DFT results

Task: estimate the r2SCAN meta-GGA result for recoil-free γ-ray resonance absorption by tin-119 in GeLa2Pd4Sn3 (space group P-4m2, no. 115).
Answer: mean isomer shift against CaSnO3 or SnO2 1.75 mm/s

Q: What does r2SCAN meta-GGA give for AuNiZn4 (space group C2/m, no. 12)?
A: The absorption of a small sphere in water (400 to 700 nm) is 14 μm²/μm³ and the absorption of a small sphere in water (700 to 1350 nm) is 4.6 μm²/μm³.

Task: estimate the r2SCAN+U result for Ag3Ni3TeO8 (space group C2/m) (remark: metallic, and in good metals electrons carry most of the heat).
Answer: bulk over shear modulus 3.80, longitudinal sound speed 4.90 km/s, transverse sound speed 2.16 km/s, mean sound speed 2.44 km/s, Debye temperature 309 K and minimum lattice thermal conductivity 0.93 W/(m K)

Task: estimate the r2SCAN meta-GGA result for Br6CuIrNa (space group P-31c, no. 163).
Answer: Curie temperature 48 K, mean field temperature 60 K, Curie Weiss temperature 60 K and magnon bandwidth 41 meV

Task: estimate the r2SCAN+U result for Ni2Fe3Nb(PO4)6 (space group R3).
Answer: field gradient Vzz (Nb) -0.90 ×10²¹ V/m², field gradient's asymmetry (Nb) 0.00, quadrupole coupling size (Nb) 6.94 MHz and highest NQR line (Nb) 1.16 MHz

Q: What does r2SCAN meta-GGA give for Pd5RuY6 (space group Cmmm, no. 65)?
A: The unscreened plasma energy of free electrons is 5.12 eV, the least unscreened plasma energy over polarisations is 4.98 eV, the lowest plasmon is 11.28 eV, the plasmonic quality −ε1/ε2 at 633 nm is 0.41, the sunlight absorbed by an opaque piece is 39 % and the daylight through a 10 nm film is 40 %.

Q: What does r2SCAN meta-GGA give for CaRu2SiAs (space group I4mm)?
A: The bulk modulus is 120 GPa.

Task: estimate the r2SCAN meta-GGA result for AgPdTe (space group P4/nmm, no. 129).
Answer: field gradient Vzz (Te) -12.4 ×10²¹ V/m² and field gradient's asymmetry (Te) 0.00